Task: estimate the HSE06 hybrid DFT result for tetragonal PdMn (P4/mmm) (+3% biaxial strain in the (001) plane) (remark: not the ground state).
Answer: net magnetic moment 2.37 μB/atom

Task: estimate the DFT (PBEsol) result for Nb2PdTe4 (C2/m).
Answer: density of states within about 0.2 eV of the Fermi level 0.577 states/eV per atom, shear modulus (Hill average) 31.95 GPa, Young's modulus (Hill average) 85.41 GPa, Poisson's ratio (Hill average) 0.337, longitudinal speed of sound in a polycrystal 3.953 km/s and transverse speed of sound in a polycrystal 1.962 km/s

Q: What does HISS give for tetragonal stannous fluoride (SnF2) (P4/nmm) (on the lattice of PbF2)?
A: The calculated smallest direct gap is 4.713 eV.

Q: What does PET-OMat-S (machine-learned potential) give for hexagonal PbZr2P (P6_3/mmc)?
A: The elastic constant C44 is 67.53 GPa, the Poisson's ratio (Hill average) is 0.354, the longitudinal speed of sound in a polycrystal is 4.091 km/s, the transverse speed of sound in a polycrystal is 1.947 km/s and the elastic Debye temperature is 233.0 K.

Task: estimate the r2SCAN+D3(BJ)-ATM result for rhombohedral C3H12AlN (R3m) (at 1 GPa).
Answer: calculated band gap 5.94 eV

Task: estimate the GW (G0W0@r2SCAN) result for PbGe4O9 (C2) (+1.2% uniaxial strain along [100]).
Answer: calculated band gap 5.43 eV

Task: estimate the DFT (PBEsol) result for orthorhombic Al3AuY4 (Pmm2).
Answer: volume 23.7 Å³/atom

Q: What does r2SCAN meta-GGA give for Ir4AgCu (Amm2)?
A: The volume is 14.3 Å³/atom.

Q: What does DFT (PBEsol) give for rhombohedral ZnIr2Fe (R-3m) (spins tetrahedral)?
A: The mean distance to the nearest neighbour is 2.589 Å.

Q: What does r2SCAN meta-GGA give for cubic ScLiRb2H6 (Fm-3m)?
A: The mean electron effective mass is 0.96 m_e.

Task: estimate the DD-RSH-CAM result for monoclinic C4H10Cl2N6O4Zn (P2_1/c).
Answer: calculated band gap 8.76 eV

Task: estimate the AM05 result for tetragonal Ga2CuPtSr (P4/nmm) (remark: doubtful: it includes the strain energy of another functional's geometry).
Answer: formation energy -0.56 eV/atom